Relaxed structures from a DFT study of an adatom of Cr on free-standing monolayer InSe

They can include metastable forms and reference structures, such as a clean host or a free molecule. Learned potentials proposed many of the starting structures, and made any amorphous part.

A slab (CrIn72Se72, charge +1, net moment 5 μB), relaxed in rev-vdW-DF2:
145
Lattice="24.2958 0 0 -12.1479 21.0408 0 0 0 21" pbc="T T F"
Se 20.247 2.386 7.24
Se 4.008 16.34 7.24
Se 8.099 16.332 7.216
Se 12.191 16.34 7.24
Se 6.047 19.888 7.213
Se 10.152 19.889 7.218
Se 4.054 2.34 7.308
Se 8.098 2.339 7.308
Se 12.143 2.34 7.306
Se 0.01 2.352 7.292
Se 16.188 2.352 7.292
Se 2.028 5.847 7.304
Se 6.075 5.844 7.308
Se 10.122 5.844 7.308
Se 14.17 5.847 7.303
Se -2.021 5.856 7.294
Se 18.218 5.857 7.293
Se 4.049 9.347 7.304
Se 8.099 9.346 7.307
Se 12.148 9.347 7.303
Se -4.049 9.355 7.296
Se 0 9.351 7.3
Se 16.197 9.351 7.299
Se 2.016 12.849 7.293
Se 6.066 12.842 7.291
Se 10.132 12.842 7.292
Se 14.181 12.849 7.293
Se -6.071 12.856 7.296
Se -2.028 12.856 7.296
Se -8.086 16.362 7.294
Se -4.049 16.365 7.299
Se -0.012 16.362 7.293
Se -10.106 19.873 7.292
Se -6.07 19.874 7.304
Se -2.028 19.873 7.303
Se 2.008 19.873 7.291
In 20.246 0.021 8.438
In 6.056 17.525 8.437
In 10.143 17.523 8.437
In 0.014 0.008 8.546
In 16.186 0.006 8.544
In 8.099 14.012 8.543
In 4.064 0.006 8.596
In 8.099 0.004 8.598
In 12.134 0.006 8.594
In -2.021 3.522 8.57
In 2.037 3.516 8.596
In 6.079 3.509 8.601
In 10.118 3.509 8.6
In 14.16 3.516 8.594
In 18.219 3.522 8.569
In -4.049 7.022 8.585
In 0.005 7.018 8.592
In 4.053 7.011 8.598
In 8.099 7.007 8.6
In 12.145 7.011 8.598
In 16.193 7.018 8.592
In -6.073 10.521 8.589
In -2.025 10.521 8.589
In 2.023 10.514 8.592
In 6.072 10.504 8.595
In 10.125 10.504 8.595
In 14.175 10.514 8.592
In -8.091 14.023 8.585
In -4.049 14.026 8.589
In -0.007 14.023 8.584
In 4.038 14.017 8.569
In 12.16 14.017 8.569
In -10.108 17.529 8.569
In -6.067 17.535 8.592
In -2.031 17.535 8.592
In 2.01 17.529 8.568
In 20.246 0.075 11.238
In 6.009 17.498 11.237
In 10.19 17.496 11.236
In 4.072 0.005 11.404
In 8.099 0.003 11.406
In 12.126 0.006 11.403
In 0.096 0.056 11.367
In 16.104 0.054 11.364
In -2.019 3.521 11.378
In 2.041 3.523 11.404
In 6.079 3.509 11.409
In 10.118 3.509 11.408
In 14.156 3.523 11.403
In 18.216 3.522 11.377
In -4.049 7.02 11.392
In 0.002 7.018 11.399
In 4.052 7.012 11.406
In 8.099 7.007 11.408
In 12.146 7.012 11.405
In 16.195 7.018 11.399
In -6.073 10.521 11.396
In -2.026 10.521 11.396
In 2.022 10.516 11.399
In 6.068 10.497 11.403
In 10.13 10.496 11.403
In 14.176 10.516 11.399
In 8.098 13.912 11.363
In -8.093 14.024 11.392
In -4.049 14.026 11.396
In -0.005 14.024 11.391
In 4.04 14.015 11.377
In 12.158 14.014 11.377
In -10.108 17.531 11.378
In -6.068 17.533 11.399
In -2.029 17.533 11.399
In 2.009 17.531 11.377
Se 8.099 16.412 12.57
Se 6.118 19.847 12.577
Se 10.079 19.847 12.574
Se 4.05 2.338 12.698
Se 8.099 2.336 12.701
Se 12.147 2.338 12.698
Se 20.246 2.318 12.652
Se -0.003 2.352 12.691
Se 16.2 2.35 12.687
Se -2.027 5.841 12.683
Se 6.073 5.845 12.701
Se 10.125 5.845 12.701
Se 14.175 5.85 12.698
Se 18.224 5.841 12.683
Se 2.023 5.85 12.699
Se 4.044 9.35 12.698
Se 8.099 9.35 12.698
Se 12.154 9.349 12.699
Se -4.049 9.351 12.688
Se -0.002 9.353 12.691
Se 16.2 9.353 12.691
Se -6.074 12.858 12.688
Se -2.024 12.859 12.688
Se 2.027 12.863 12.682
Se 6.062 12.854 12.689
Se 10.136 12.853 12.688
Se 14.171 12.862 12.683
Se -8.103 16.364 12.683
Se -4.049 16.362 12.691
Se 0.005 16.364 12.682
Se 4.067 16.375 12.65
Se 12.132 16.374 12.652
Se -10.113 19.863 12.69
Se -6.069 19.867 12.699
Se -2.028 19.867 12.698
Se 2.016 19.863 12.688
Cr 8.1 18.691 13.787

A slab (CrIn72Se72, net moment 4 μB), relaxed in rev-vdW-DF2:
145
Lattice="24.2958 0 0 -12.1479 21.0408 0 0 0 21" pbc="T T F"
Se -7.986 16.302 7.442
Se 8.097 2.33 7.643
Se 12.149 2.335 7.642
Se -2.013 5.836 7.639
Se 6.067 5.833 7.639
Se 10.12 5.835 7.635
Se 14.174 5.833 7.629
Se 18.23 5.827 7.64
Se -4.032 9.335 7.612
Se 0.012 9.34 7.637
Se 4.052 9.343 7.641
Se 8.092 9.342 7.621
Se 12.148 9.339 7.61
Se 16.202 9.336 7.61
Se -6.037 12.823 7.582
Se -2.001 12.848 7.614
Se 14.172 12.848 7.606
Se 2.037 12.857 7.635
Se 6.076 12.859 7.638
Se 10.112 12.85 7.644
Se 12.125 16.35 7.554
Se -4.014 16.361 7.604
Se 0.014 16.367 7.629
Se 4.056 16.368 7.642
Se -2.029 19.878 7.644
Se 0.011 2.318 7.713
Se 4.037 2.298 7.74
Se 16.203 2.332 7.653
Se 20.253 2.317 7.674
Se 2.029 5.828 7.661
Se 8.105 16.372 7.67
Se -10.116 19.849 7.662
Se -6.102 19.89 7.69
Se 2.035 19.876 7.653
Se 6.097 19.881 7.679
Se 10.167 19.868 7.748
In -8.062 14.028 8.834
In -10.023 17.396 8.801
In 8.098 0.001 8.949
In 12.147 0 8.934
In 6.088 3.506 8.948
In 10.121 3.5 8.93
In 14.172 3.504 8.931
In 18.223 3.5 8.948
In -4.041 7.009 8.918
In 0.005 7.009 8.939
In 4.053 7.009 8.939
In 8.094 7.008 8.92
In 12.149 7.008 8.913
In 16.199 7.006 8.913
In -6.062 10.503 8.893
In -2.018 10.514 8.911
In 2.031 10.519 8.926
In 6.078 10.517 8.923
In 10.124 10.498 8.91
In 14.175 10.507 8.896
In -4.034 14.018 8.886
In 0.009 14.028 8.917
In 4.054 14.028 8.931
In 8.092 14.023 8.942
In 12.153 14.044 8.875
In -6.071 17.497 8.871
In -2.012 17.533 8.919
In 2.029 17.533 8.931
In 6.069 17.534 8.948
In 16.202 0.002 8.953
In -2.029 3.514 8.952
In 2.023 3.515 8.997
In 10.163 17.489 8.951
In -12.082 21.023 9.012
In -8.139 20.991 9.026
In 8.118 21.035 8.983
In -8.07 14.028 11.644
In -10.092 17.514 11.627
In 12.141 0.002 11.741
In 6.101 3.535 11.747
In 10.122 3.504 11.738
In 14.167 3.509 11.738
In -4.061 7.043 11.724
In -0.003 7.031 11.748
In 4.057 7.026 11.746
In 8.102 7.024 11.727
In 12.15 7.014 11.72
In 16.193 7.015 11.72
In -6.073 10.52 11.698
In -2.027 10.528 11.718
In 2.027 10.528 11.732
In 6.078 10.522 11.73
In 10.127 10.509 11.712
In 14.174 10.514 11.701
In -4.045 14.024 11.694
In 0 14.032 11.723
In 4.047 14.03 11.739
In 8.091 14.023 11.748
In 12.176 14.042 11.694
In -6.075 17.51 11.681
In -2.028 17.535 11.724
In 2.005 17.534 11.737
In 6.025 17.538 11.749
In 8.089 0.003 11.754
In 16.191 0.007 11.761
In 20.229 0.022 11.797
In 0.084 0.126 11.821
In 2.023 3.546 11.801
In 18.211 3.512 11.756
In -2.065 3.579 11.75
In 10.073 17.442 11.759
In -8.153 21.021 11.859
Se 8.106 2.34 13.044
Se 12.147 2.34 13.03
Se 16.185 2.347 13.044
Se 4.087 2.388 13.039
Se -2.05 5.906 13.043
Se 6.088 5.871 13.038
Se 10.127 5.85 13.014
Se 14.172 5.851 13.017
Se 18.218 5.861 13.02
Se -4.058 9.374 13.011
Se -0.004 9.374 13.021
Se 4.053 9.367 13.026
Se 8.106 9.358 13.018
Se 12.156 9.353 13.005
Se 16.199 9.358 12.997
Se 10.148 12.849 12.981
Se -6.073 12.856 12.973
Se -2.029 12.865 13.003
Se 2.02 12.864 13.021
Se 6.068 12.852 13.031
Se 14.204 12.867 12.962
Se -8.083 16.328 12.965
Se -4.055 16.356 12.99
Se -0.015 16.363 13.023
Se 4.013 16.362 13.04
Se 8.016 16.358 13.049
Se -6.068 19.825 13.028
Se -2.028 19.866 13.028
Se 2.016 19.87 13.034
Se 20.24 2.364 13.067
Se -0.067 2.465 13.077
Se 2.028 5.893 13.06
Se 10.182 19.83 13.063
Se 6.062 19.869 13.064
Se 11.862 16.188 13.312
Cr 12.585 18.562 13.376
Se -10.148 20.435 13.558

A slab (CrIn72Se72, charge -1, net moment 5 μB), relaxed in r2SCAN+rVV10:
145
Lattice="24.0428 0 0 -12.0214 20.8217 0 0 0 21" pbc="T T F"
Se -7.886 16.141 7.28
Se 11.941 16.157 7.332
Se 16.033 9.238 7.449
Se -5.967 12.689 7.433
Se 8.003 2.29 7.507
Se 12.015 2.306 7.498
Se 16.029 2.306 7.504
Se 20.039 2.283 7.523
Se -1.987 5.77 7.483
Se 2.005 5.764 7.513
Se 6.003 5.769 7.489
Se 10.009 5.768 7.488
Se 14.022 5.769 7.474
Se 18.039 5.763 7.484
Se -3.986 9.236 7.454
Se 0.015 9.24 7.489
Se 4.013 9.246 7.49
Se 8.009 9.242 7.471
Se 12.019 9.241 7.453
Se -1.976 12.717 7.469
Se 2.019 12.726 7.49
Se 6.015 12.728 7.485
Se 10.008 12.713 7.494
Se 14.026 12.724 7.456
Se -3.987 16.201 7.49
Se 0.011 16.2 7.49
Se 4.017 16.203 7.498
Se 8.022 16.215 7.532
Se -2.023 19.671 7.521
Se 2.01 19.67 7.512
Se 6.042 19.68 7.537
Se 0.017 2.254 7.639
Se 3.984 2.282 7.584
Se -10.012 19.617 7.589
Se -6.074 19.679 7.608
Se 10.092 19.683 7.682
In -3.994 6.932 8.743
In 12.017 6.936 8.744
In 16.028 6.934 8.739
In -5.997 10.394 8.72
In -1.996 10.404 8.744
In 10.018 10.392 8.744
In 14.027 10.408 8.719
In -7.973 13.908 8.664
In -3.993 13.876 8.732
In 12.025 13.925 8.71
In 14.068 17.118 8.662
In 16.038 -0.001 8.791
In 6.003 3.458 8.79
In 10 3.454 8.772
In 14.018 3.464 8.766
In 18.038 3.458 8.779
In 22.031 3.469 8.79
In 0.008 6.927 8.777
In 4.008 6.929 8.773
In 8.001 6.931 8.757
In 2.013 10.408 8.761
In 6.018 10.41 8.755
In 0.01 13.883 8.759
In 4.019 13.885 8.769
In 8.015 13.884 8.774
In -6.043 17.313 8.769
In -1.999 17.347 8.776
In 2.009 17.35 8.775
In 10.082 17.3 8.809
In 6.011 17.359 8.793
In -4.037 20.812 8.819
In -0.01 20.818 8.781
In 20.057 -0.002 8.857
In 2.016 3.477 8.86
In -11.901 20.771 8.981
In -8.083 20.798 8.978
In -9.566 17.728 11.348
In 14.012 3.471 11.55
In 8.007 6.944 11.542
In 12.016 6.945 11.529
In 16.02 6.945 11.523
In -4.021 6.975 11.526
In -6.008 10.412 11.502
In -1.999 10.41 11.529
In 2.014 10.416 11.544
In 6.023 10.418 11.541
In 10.027 10.415 11.523
In 14.025 10.414 11.501
In -7.98 13.903 11.451
In -3.992 13.867 11.518
In 0.009 13.884 11.544
In 12.086 13.961 11.504
In 16.026 0.005 11.577
In 20.036 0.017 11.643
In 2.03 3.486 11.643
In 5.993 3.458 11.567
In 9.998 3.46 11.556
In 18.022 3.472 11.565
In 21.978 3.563 11.559
In 0.005 6.944 11.565
In 4.015 6.946 11.56
In 4.02 13.887 11.555
In 8.024 13.89 11.558
In -5.994 17.308 11.568
In -1.994 17.35 11.558
In 10.041 17.278 11.601
In 1.999 17.35 11.558
In 5.983 17.364 11.572
In -4.054 20.817 11.602
In -0.016 20.82 11.565
In 0.126 0.116 11.79
In -8.243 20.525 11.808
Se 14.064 12.734 12.744
Se 4.042 2.295 12.828
Se 12.015 2.318 12.832
Se 16.011 2.326 12.84
Se 6.02 5.797 12.831
Se 10.019 5.789 12.81
Se 14.02 5.792 12.809
Se 18.024 5.804 12.806
Se -2.04 5.866 12.845
Se -4.015 9.277 12.805
Se 0.005 9.272 12.816
Se 4.021 9.271 12.82
Se 8.028 9.263 12.812
Se 12.033 9.259 12.798
Se 16.028 9.261 12.783
Se -6.002 12.708 12.767
Se -1.99 12.716 12.807
Se 2.013 12.728 12.82
Se 6.02 12.722 12.828
Se 10.065 12.734 12.761
Se -7.964 16.113 12.82
Se -3.963 16.155 12.824
Se 0.008 16.188 12.834
Se 3.988 16.192 12.844
Se 7.958 16.197 12.839
Se -2.008 19.658 12.842
Se 1.996 19.664 12.836
Se 8.012 2.321 12.856
Se 20.018 2.351 12.877
Se -0.095 2.512 12.889
Se 2.014 5.836 12.867
Se -5.987 19.594 12.903
Se 10.051 19.627 12.883
Se 5.99 19.667 12.878
Se 11.81 16.05 13.094
Cr 12.725 18.336 13.312
Se -10.141 20.463 13.72

A slab (CrIn72Se72, charge -1, net moment 5 μB), relaxed in rev-vdW-DF2:
145
Lattice="24.2958 0 0 -12.1479 21.0408 0 0 0 21" pbc="T T F"
Se -7.983 16.307 7.455
Se 10.124 5.84 7.649
Se 14.177 5.837 7.644
Se -4.031 9.336 7.629
Se 8.097 9.346 7.638
Se 12.152 9.344 7.627
Se 16.204 9.34 7.627
Se -6.037 12.826 7.598
Se -1.997 12.849 7.626
Se 2.042 12.859 7.649
Se 14.175 12.854 7.63
Se -4.01 16.364 7.615
Se 0.02 16.369 7.64
Se 12.131 16.357 7.582
Se 0.012 2.319 7.728
Se 4.041 2.31 7.743
Se 8.101 2.334 7.654
Se 12.153 2.338 7.654
Se 16.207 2.335 7.668
Se 20.257 2.322 7.692
Se -2.011 5.838 7.657
Se 2.032 5.83 7.677
Se 6.07 5.838 7.652
Se 18.232 5.83 7.656
Se 0.015 9.341 7.652
Se 4.057 9.346 7.655
Se 6.083 12.862 7.656
Se 10.117 12.855 7.667
Se 4.062 16.37 7.657
Se 8.115 16.377 7.697
Se -10.117 19.851 7.683
Se -6.093 19.891 7.694
Se -2.023 19.881 7.653
Se 2.041 19.878 7.665
Se 6.098 19.881 7.694
Se 10.172 19.866 7.77
In -10.014 17.404 8.829
In 12.152 0.002 8.945
In 10.124 3.504 8.942
In 14.175 3.507 8.945
In -4.039 7.011 8.935
In 8.097 7.012 8.934
In 12.152 7.013 8.928
In 16.202 7.01 8.93
In -6.06 10.506 8.909
In -2.015 10.516 8.925
In 2.034 10.521 8.94
In 6.082 10.519 8.939
In 10.128 10.502 8.928
In 14.178 10.513 8.916
In -8.058 14.035 8.853
In -4.031 14.02 8.898
In 0.013 14.029 8.928
In 4.059 14.03 8.947
In 12.157 14.051 8.906
In -6.067 17.501 8.881
In -2.008 17.535 8.928
In 2.034 17.535 8.943
In 8.103 0.003 8.957
In 16.205 0.005 8.967
In -2.023 3.515 8.97
In 2.027 3.516 9.01
In 6.09 3.509 8.959
In 18.226 3.503 8.964
In 0.008 7.011 8.955
In 4.057 7.011 8.953
In 8.098 14.025 8.964
In 6.074 17.536 8.966
In 10.173 17.493 8.982
In -12.081 21.028 9.033
In -8.129 21.001 9.028
In 8.121 21.036 8.995
In -4.059 7.044 11.743
In 8.103 7.024 11.744
In 12.152 7.018 11.737
In 16.196 7.019 11.739
In -6.072 10.523 11.716
In -2.023 10.529 11.734
In 2.03 10.529 11.748
In 6.081 10.523 11.748
In 10.129 10.51 11.732
In 14.178 10.52 11.723
In -8.067 14.032 11.666
In -4.04 14.025 11.708
In 0.003 14.033 11.737
In 12.184 14.062 11.731
In -10.091 17.51 11.659
In -6.072 17.513 11.695
In -2.024 17.538 11.735
In 8.096 0.002 11.765
In 12.146 0.003 11.755
In 16.194 0.009 11.778
In 20.23 0.025 11.811
In 0.069 0.133 11.843
In 2.028 3.542 11.818
In 6.099 3.533 11.762
In 10.124 3.507 11.752
In 14.169 3.512 11.753
In 18.214 3.515 11.775
In -2.061 3.579 11.772
In 0.001 7.031 11.766
In 4.059 7.026 11.763
In 4.051 14.032 11.757
In 8.095 14.022 11.773
In 10.077 17.446 11.794
In 2.009 17.536 11.751
In 6.026 17.541 11.769
In -8.143 21.013 11.863
Se 12.149 2.341 13.044
Se 10.129 5.851 13.03
Se 14.174 5.853 13.034
Se 18.221 5.863 13.04
Se -4.055 9.377 13.028
Se 0 9.375 13.038
Se 4.055 9.367 13.043
Se 8.107 9.357 13.036
Se 12.159 9.355 13.024
Se 16.203 9.359 13.018
Se 10.152 12.847 13.001
Se -6.067 12.859 12.99
Se -2.024 12.866 13.018
Se 2.022 12.865 13.037
Se 14.212 12.869 12.987
Se -8.071 16.332 12.992
Se -4.049 16.359 13.001
Se -0.012 16.365 13.035
Se -6.057 19.827 13.042
Se -2.021 19.867 13.041
Se 2.019 19.871 13.049
Se 8.109 2.34 13.055
Se 16.187 2.349 13.06
Se 4.088 2.377 13.054
Se 20.242 2.365 13.086
Se -0.061 2.468 13.103
Se -2.047 5.907 13.062
Se 2.032 5.892 13.076
Se 6.089 5.868 13.054
Se 6.069 12.852 13.051
Se 4.013 16.364 13.057
Se 8.013 16.36 13.072
Se 10.173 19.842 13.104
Se 6.064 19.872 13.082
Se 11.836 16.179 13.375
Cr 12.541 18.556 13.368
Se -10.149 20.4 13.545
